DFT results

1L-ZrNBr/1L-BiI3
functional: r2SCAN+rVV10 with HSE06 band edges
remark: this method failed a lab check: barrier for holes
valence band offset (BiI3 relative to ZrNBr): 0.196 eV

interface between RhSi and Si(111), with W segregated at the interface
functional: r2SCAN with HSE06 band edges
remark: this method failed its lab check
n-type Schottky barrier height: 0.59 eV
p-type Schottky barrier height: 0.53 eV

Pd2B(010)/BaSrTi2O6(100) [perovskite (110)] interface
functional: r2SCAN+rVV10
remark: this method failed a lab check: work of separation
W_sep: 1.10 J/m²

TiSi on InGaAs2(001)
functional: r2SCAN meta-GGA
interface energy per unit area: 0.73 J/m²

Cu2CdSnTe4(101)/BaH2(100) interface
functional: r2SCAN+rVV10
W_sep: 1.01 J/m²
d_min (film–substrate): 1.56 Å
interface dipole (ID): 1.14 eV

FeNi3(100)/AlF3(01-12) interface
functional: r2SCAN+rVV10
d_min (film–substrate): 2.03 Å
interface dipole (ID): 0.17 eV

I-42d ZnSnP2(110) on I-42d CuInSe2(110)
functional: HSE06 hybrid DFT
remark: not checked against measurements
valence band offset (ZnSnP2 relative to CuInSe2): -0.13 eV
conduction band offset (ZnSnP2 relative to CuInSe2): 0.85 eV

interface between Ti2AlN and 3C-SiC(110)
functional: r2SCAN with HSE06 band edges
remark: this method failed its lab check
n-type Schottky barrier height: 0.52 eV
p-type Schottky barrier height: 1.71 eV

Fm-3m Li2Te(111) on Cmc21 BaMgF4(010)
functional: r2SCAN+rVV10
W_sep: 0.61 J/m²
d_min (film–substrate): 1.85 Å
interface dipole (ID): 0.55 eV

ZrN(100)/rhombohedral MoS2(0001) interface
functional: r2SCAN+rVV10
remark: this method failed a lab check: work of separation
W_sep: 1.02 J/m²

Mo3Ga(111)/trigonal La2O3(0001) interface
functional: r2SCAN+rVV10
remark: this method failed a lab check: work of separation
W_sep: 2.71 J/m²

crystalline PtTa on a ZrO2 substrate, with 4.5 O/nm² at the interface
functional: r2SCAN with HSE06 band edges
remark: a learned potential made the glass; doubtful
p-type Schottky barrier height: 3.52 eV